We ran WC on Na2BrCl (space group Cmmm) (remark: doubtful: it includes the strain energy of another functional's geometry) and found that its formation energy referenced to the P42/mnm phases of NaBr and NaCl is 1.271 meV atom⁻¹.
When Na4Br3Cl (space group Amm2) is calculated with HSE (remark: doubtful: the cell and its end members may not have kept one structure), the formation energy referenced to the P42/mnm phases of NaBr and NaCl is 2.164 meV atom⁻¹.